{"formula": "sapphire (Al2O3)", "case": "gold substituting for aluminum, charge -1, spin 1/2, about C1 symmetry, nucleus: O with 3 Al at 1.78 to 1.90 Å and 1 Au at 2.42 Å, 2.42 Å from the atom with the most spin", "xc": "r2SCAN on HSE06 geometries", "remark": "in a test radical the isotropic part was over 25% off the all-electron value", "isotropic ¹⁷O HFCC [MHz]": 7.65, "¹⁷O dipolar hyperfine coupling T (A∥ = a_iso + 2T) [MHz]": 0.70}
{"formula": "monoclinic HfO2", "sg": "No. 14", "case": "vanadium substituting for hafnium, charge -1, spin 1, about C1 symmetry, nucleus: O with 3 Hf at 2.12 to 2.22 Å and 1 V at 2.15 Å, 2.15 Å from the atom with the most spin", "xc": "DD-PBE0 on HSE06 geometries", "isotropic ¹⁷O HFCC [MHz]": 1.71, "¹⁷O dipolar hyperfine coupling T (A∥ = a_iso + 2T) [MHz]": -1.20, "¹⁷O quadrupolar coupling constant C_Q [MHz]": -0.94, "local spin population from Voronoi analysis [electrons]": 0.011}
{"formula": "monoclinic ZrO2", "sg": "No. 14", "case": "carbon–strontium defect pair (C_O–Sr_Zr), charge +1, spin 1/2, on the O site with 3 Zr at a mean 2.09 Å, about C1 symmetry, nucleus: O with 4 Zr at 2.09 to 2.35 Å, 2.58 Å from the atom with the most spin", "xc": "r2SCAN on HSE06 geometries", "remark": "this charge is never the stable one; in a test radical the isotropic part was over 25% off the all-electron value", "isotropic ¹⁷O HFCC [MHz]": -4.89, "¹⁷O dipolar hyperfine coupling T (A∥ = a_iso + 2T) [MHz]": -2.64}